HSE06 ΔSCF on r²SCAN geometries predicts that a nitrogen-on-oxygen substitution in monoclinic InGaZnO4 (space group #10) (Ga and Zn ordered in rows, charge -1, on the O site with 2 Ga at 1.90 Å and 2 Zn at 1.99 to 2.34 Å, atom: Ga with 1 N at 1.87 Å and 4 O at 1.90 to 2.34 Å, 1.9 Å from the defect) (remark: such values missed their lab check, which had only other elements) has a Ga 2p core-level shift relative to the perfect crystal of -0.86 eV. LAK ΔSCF on r²SCAN geometries gives a Ga atom (neighbours O at 1.82, 1.90, 1.99, 2.00 and 2.01 Å; nearest metal Ga at 2.89 Å; 2.43 Å from the defect) at interstitial H (charge +1; as a hydroxyl; nearest metals Ga at 2.4 Å, Ga at 2.5 Å, Ga at 2.6 Å, Ga at 2.6 Å and Ga at 2.7 Å) in amorphous Ga2O3 (remark: not checked against measurements; a learned potential made the glass; without the cell's charged background, about 0.2 eV higher per unit of positive charge) a Ga 2p core-level shift (CLS) from the mean Ga binding energy in the pristine film of 0.42 eV. r²SCAN ΔSCF gives a Ga atom (with a share of the trapped electrons; neighbours O at 1.88, 1.88 and 1.89 Å; nearest metal In at 2.67 Å; 1.57 Å from the defect) at an O vacancy (charge 0; the missing O was bonded to 1 In, 2 Ga and 1 Zn; nearest metals Ga at 1.6 Å, In at 1.6 Å, Zn at 1.9 Å, Ga at 3.2 Å and Ga at 3.2 Å) in amorphous In-Ga-Zn-O (In:Ga:Zn = 1:2:1) (remark: not checked against measurements; a learned potential made the glass; includes a lasting rearrangement of the glass) a Ga 2p core-level shift (CLS) from the mean Ga binding energy in the pristine film of -0.40 eV.